First-principles data

Calculations on Nb substituting for Sc in ScRhAu2 in P4/mmm (1 in 8) with HSE06 yield a ΔE_sub of 3.15 eV.
With SG4, we obtain for the Ca_Sr defect in Sr2Al3Sn in R-3m (sublattice concentration 1/8) a ΔE_sub of -0.03 eV.
With r2SCAN+D3(BJ), we obtain for the Si_Ge defect in Zr2TiGeO8 in P2 (sublattice concentration 1/4) (remark: doubtful: it includes the strain energy of another functional's geometry) a ΔE_sub of -2.72 eV.
With MACE-MPA-0+D3(BJ) (machine-learned potential), we obtain for the Cl_Se defect (next to 1 Sn and 2 Zr) in ZrSnS2Se2 in C2/m (sublattice concentration 1/8) a ΔE_sub of -1.39 eV.
Calculations on the P_S defect (4-fold site) in BaCe2ZnS5 in I4/mcm (sublattice concentration 1/20) with MACE-MPA-0 (machine-learned potential) yield a ΔE_sub of 1.81 eV.
With mBEEF, we obtain for the P_S defect (4-fold site) in LaScNiS3 in P2_1/m (sublattice concentration 1/12) (remark: doubtful: it includes the strain energy of another functional's geometry) a ΔE_sub of 0.78 eV.
With SevenNet-0 (machine-learned potential), we obtain for Ag substituting for Pt in La2PtCu3 in Fmmm (1 in 6) a ΔE_sub of 1.53 eV.
Calculations on the Sb_Te defect in ordered KTe0.5S1.5 in P2_1/c (sublattice concentration 1/4) with PBEsol yield a ΔE_sub of 0.18 eV.
With PET-OMAD-S (machine-learned potential), we obtain for the Ta_Sn defect in IrSn in P-3m1 (sublattice concentration 1/18) a ΔE_sub of -0.09 eV.
With rev-vdW-DF2, we obtain for Ti substituting for Y in AlB2-type YB2 in P6/mmm (1 in 8) (remark: doubtful: it includes the strain energy of another functional's geometry) a ΔE_sub of -0.41 eV.
With r2SCAN+D3(BJ), we obtain for the Ge_Ga defect in GaS in R-3m (sublattice concentration 1/14) a ΔE_sub of 2.31 eV.
With PET-OMat-S (machine-learned potential), we obtain for Ba substituting for Sr in LiSr3IrO6 in R-3c (1 in 12) a ΔE_sub of 0.59 eV.